DFT results

1. alpha-Al₂O₃, nearest-neighbor Vac_O–Ge_Al pair, spin magnetic moments of 0 and 1 μB in charge states +3 and +2, respectively, metastable in charge state +3: r2SCAN + one-dimensional multiphonon theory with HSE06 coupling (remark: one charge is never the lowest (negative U); the pair isn't bound at some charges; the repulsion is overstated; such values missed their lab check badly, and real capture can be far faster) direct multiphonon hole capture cross-section at 300 K, charge state +2 4.7e-22 cm²
2. wurtzite AlN [P63mc], Ag on Al's site, net spin 2 μB at charge 0 and 1 μB at charge -1: r2SCAN + one-dimensional multiphonon theory with HSE06 coupling (remark: from an extrapolated curve; other routes probably dominate; such values missed their lab check badly, and real capture can be far faster) direct multiphonon hole capture cross-section at 300 K, charge state -1 7.2e-20 cm²
3. 4H-SiC, nearest-neighbor Vac_Si–B_C pair, C_h–Si_k site pair, total magnetization 1 μ_B (q = -2) and 0 μ_B (q = -3): DD-r2SCAN + one-dimensional multiphonon theory with HSE06 coupling (remark: the same atoms are lower as another defect; such values missed their lab check badly, and real capture can be far faster) direct NMP electron capture cross section, 300 K, charge state -2 2.6e-20 cm²
4. A-type La₂O₃, Co_La center, total magnetic moment 2 μB for q = -2 and 1 μB for q = -3: DD-r2SCAN + one-dimensional multiphonon theory with HSE06 coupling (remark: it has rearranged away from the named sites; a lower electronic state was found; a real capture probably passes through an excited state; other routes probably dominate; such values missed their lab check badly, and real capture can be far faster) direct NMP electron capture cross section, 300 K, charge state -2 1.4e-20 cm²
5. diamond-cubic Ge, nearest-neighbor Al_Ge–Al_Ge pair, total magnetic moment 1 μB for q = -1 and 0 μB for q = -2: HSE06 + one-dimensional multiphonon theory (remark: the pair isn't bound at some charges; such values missed their lab check badly, and real capture can be far faster) direct NMP electron capture cross section, 300 K, charge state -1 3.6e-18 cm², direct NMP electron capture cross section, 150 K, charge state -1 2.3e-19 cm², direct NMP electron capture cross section, 450 K, charge state -1 1.2e-17 cm², C_n (300 K, direct multiphonon capture, defect charge q = -1 before capture) 9.1e-11 cm³/s, activation energy of the electron capture cross-section near 300 K, charge state -1 0.09 eV
6. antiferrodistortive SrTiO₃, Vac_Ti center, total magnetic moment 1 μB for q = -3 and 0 μB for q = -4: r2SCAN + one-dimensional multiphonon theory with HSE06 coupling (remark: one charge is never the lowest (negative U); one charge would lose its carrier to a band; depends on the cell's size; may include a distortion of the host itself; such values missed their lab check badly, and real capture can be far faster) direct NMP electron capture cross section, 300 K, charge state -3 6.3e-18 cm²
7. bixbyite In₂O₃, nearest-neighbor Hᵢ–Zn_In pair, In site type: 6 × O at mean 2.19 Å, spin polarization 1 μB at q = +1 and 0 μB at q = 0, metastable minimum used for q = +1: HSE06 + one-dimensional multiphonon theory (remark: the host also self-traps holes; from an extrapolated curve; such values missed their lab check badly, and real capture can be far faster) direct multiphonon hole capture cross-section at 300 K, charge state 0 9.2e-16 cm², direct multiphonon hole capture cross-section at 150 K, charge state 0 1.3e-15 cm², direct multiphonon hole capture cross-section at 450 K, charge state 0 7.5e-16 cm², direct multiphonon rate coefficient for hole capture at T = 300 K into the defect with initial charge q = 0 4.8e-09 cm³/s, local Arrhenius activation energy of the cross-section for capturing a hole at charge 0, near 300 K -0.01 eV
8. zinc-blende InP, Nb_In center, total magnetic moment 0 μB for q = +2 and 1 μB for q = +1: HSE06 + one-dimensional multiphonon theory (remark: other routes probably dominate; such values missed their lab check badly, and real capture can be far faster) direct multiphonon hole capture cross-section at 300 K, charge state +1 6.4e-20 cm², direct multiphonon hole capture cross-section at 150 K, charge state +1 3.2e-20 cm², direct multiphonon hole capture cross-section at 450 K, charge state +1 7.8e-20 cm², direct multiphonon rate coefficient for hole capture at T = 300 K into the defect with initial charge q = +1 9e-13 cm³/s, local Arrhenius activation energy of the cross-section for capturing a hole at charge +1, near 300 K 0.02 eV